DFT results

crystal  symmetry  method  result
GdDyBr6  C2  r2SCAN+rVV10  mdh* 1.4 mₑ; effective valence band density of states (300 K) 4.1e+19 cm⁻³; valence-band separation Ev1 − Ev2 within the VBM spin channel 0.14 eV; magnitude of the VBM offset between spin channels 0.10 eV
C3H6N4O3  C2/c  HSE  computed energy band gap 5.9 eV
Ni3CuLi4O8  C2/m  r2SCAN+U  saturation magnetization 0.085 T
AlRh5Zr2B2  P4/mbm  r²SCAN  zirconium 4d density of states at the Fermi energy per eV per zirconium atom 0.56; rhodium 4d density of states at the Fermi energy per eV per rhodium atom 0.37; aluminum 3p density of states at the Fermi energy per eV per aluminum atom 0.13; boron 2p density of states at the Fermi energy per eV per boron atom 0.13
PuNaCs2Cl6  I4/m  r2SCAN+rVV10  ab-plane effective electron mass 39 mₑ; electron effective mass along c 42 mₑ
RnF4  P2_1/c  r2SCAN+rVV10 shifted to the HSE06 gap  optical absorption edge at 1 μm⁻¹ (direct transitions only) 4.64 eV; computed blueshift of the absorption onset from the bandgap 0.24 eV; optical absorption edge at 10 μm⁻¹ (direct transitions only) 6.34 eV; direct optical absorption coefficient α at λ = 589 nm 0.00 per μm; limiting efficiency of a 0.5-micrometre-thick solar cell based on the direct absorption spectrum 0.0 %
Pb2Pt3O8  C2/m  HSE  computed Eg^dir 2.42 eV; computed band gap including spin-orbit coupling 2.09 eV; computed direct band gap with SOC 2.49 eV
MoSnBiO6  P4_2nm  r2SCAN+U shifted to the HSE06 gap  computed blueshift of the absorption onset from the bandgap 0.25 eV; optical absorption edge at 10 μm⁻¹ (direct transitions only) 2.18 eV; direct optical absorption coefficient α at λ = 589 nm 8.2 per μm; limiting efficiency of a 0.5-micrometre-thick solar cell based on the direct absorption spectrum 19.9 %
GaInNi2  P6_3/mmc  r²SCAN  average QTAIM atomic volume of Ni 13.2 Å3; average QTAIM atomic volume of In 16.9 Å3; average QTAIM atomic volume of Ga 13.7 Å3
PdNiSrSi2  I-4m2  r²SCAN  magnitude of e²qQ/h at the Ni site 1.71 MHz; highest NQR transition frequency for Ni 0.855 MHz; Vzz at the Pd nucleus 2.42 ×10²¹ V/m²; Pd-site field-gradient asymmetry parameter 0.00; magnitude of e²qQ/h at the Pd site 38.6 MHz; highest NQR transition frequency for Pd 11.6 MHz
TaNa5S4Br2  Amm2  r2SCAN+rVV10  magnitude of e²qQ/h at the Br site 39.6 MHz; highest NQR transition frequency for Br 20.2 MHz
AgCsSeBr6  P312  r2SCAN+rVV10 shifted to the HSE06 gap  refractive index extrapolated to infinite wavelength 2.14; electronic dielectric constant 4.57; n(589 nm) 2.35; zero-frequency electronic birefringence Δn(0) 0.076; 589 nm birefringence 0.168; optical absorption edge at 1 μm⁻¹ (direct transitions only) 2.63 eV
ZrAg6F12  R-3  HSE  maximum magnitude of the atomic-sphere moment μ(Ag) 0.22 μB
Ga3AgY3  C2/m  r²SCAN  occupation n_4p per Ga atom 2.5; occupied Ga 4p band center relative to the Fermi level -1.98 eV
LiNaTeSe3  P2_1/m  HSE  computed Eg^dir 1.31 eV; computed band gap including spin-orbit coupling 1.02 eV; computed direct band gap with SOC 1.20 eV
GaZnMg6Ba2  R-3m  r²SCAN  unscreened plasma frequency 2.37 eV; rms electron group velocity at EF 4.15 ×10⁵ m/s; λ × ρ0 38.9 ×10⁻¹⁶ Ω m²; minimum plasma frequency 2.05 eV; maximum Drude plasma frequency 2.51 eV; product of resistivity and electron mean free path along the most favourable axis 33.8 ×10⁻¹⁶ Ω m²
ScZr2Cu  P4mm  r²SCAN  elastic modulus c11 156 GPa; elastic modulus c12 43.9 GPa; elastic modulus c13 69.0 GPa; elastic modulus c33 126 GPa; elastic modulus c44 56.3 GPa; elastic modulus c66 32.7 GPa
AlGa12Zn7  R-3  r²SCAN  spectral extent of optical hyperbolicity 0.00 eV; average imaginary part of the interband relative permittivity (800–2500 nm) 110
Fr2CoCrS4  Fddd  r2SCAN+rVV10  magnetization M 0.1 μB per atom
Zn5Pt3Sr2  Ibam  r²SCAN  volume-normalised absorption cross-section of a small spherical particle in water over 400–700 nm 23 μm²/μm³; volume-normalised absorption cross-section of a small spherical particle in water over 700–1350 nm 5.0 μm²/μm³
SnRh5LaP2  P4/mmm  r²SCAN  reflectance dip wavelength 620 nm; reflectance at the dip 48 %
NiZnF4  Cmmm  r2SCAN+U  elastic modulus c11 208 GPa; elastic modulus c12 33.3 GPa; elastic modulus c13 97.6 GPa; elastic modulus c22 229 GPa; elastic modulus c23 95.6 GPa; elastic modulus c33 216 GPa
USr3NaO6  R-3c  HSE  computed Eg^dir 4.05 eV
Pt2CoZr  I4/mmm  r²SCAN  nearest-neighbour spacing d(Pt–Pt) 2.79 angstrom; minimum Zr–Co interatomic distance 2.79 angstrom
CuAg2YF8  P-1  r²SCAN  spin polarization at the Fermi level 100 %
Na4Ce3NpS8  R-3m  r²SCAN  valence-band separation Ev1 − Ev2 within the VBM spin channel 0.00 eV; magnitude of the VBM offset between spin channels 2.15 eV
Al3IrV12  Pmmm  r²SCAN  unscreened plasma frequency 2.24 eV; rms electron group velocity at EF 1.47 ×10⁵ m/s; λ × ρ0 15.6 ×10⁻¹⁶ Ω m²; minimum plasma frequency 2.03 eV; maximum Drude plasma frequency 2.36 eV; product of resistivity and electron mean free path along the most favourable axis 14.0 ×10⁻¹⁶ Ω m²
GaSc4Te2Se  P2/m  r²SCAN  minimum Sc–Ga interatomic distance 2.67 angstrom; minimum Sc–Se interatomic distance 2.77 angstrom; minimum Sc–Te interatomic distance 2.93 angstrom
EuOHI  C2/m  r²SCAN  saturation magnetization 0.88 T
Ag2As2O7  C2/m  r²SCAN  mean atomic volume 14 Å³/atom
NaPb2IO6  Fm-3m  r²SCAN  average QTAIM atomic volume of Na 6.8 Å3; average QTAIM atomic volume of Pb 20.9 Å3; average QTAIM atomic volume of I 8.0 Å3; average QTAIM atomic volume of O 13.3 Å3
AlBiCa2O6  P2_1/c  r²SCAN  energy above the ground-state hull 16 meV per atom; atomisation energy per atom 5.22 eV atom⁻¹; theoretical density 5.84 g cm⁻³; formation enthalpy with spin-orbit coupling -2.460 eV atom⁻¹